DFT results

compound; system; functional; remark; 0/-1 trap level above the valence band edge of amorphous HfO2 [eV]
interstitial H near the interface of amorphous HfO2 on amorphous SiO2; 2.5 Å into the amorphous SiO2 from interface 2, bonded to 1 O at charge +1, bonded to 1 Si at charge -1; DFT-r2SCAN; "one site in one model; a metastable level in HSE06; includes a wider rearrangement of the stack; the H stays a proton, with its electrons on the stack's own atoms; not converged with the cell's size; the same calculation in HSE06 missed its lab check"; 1.43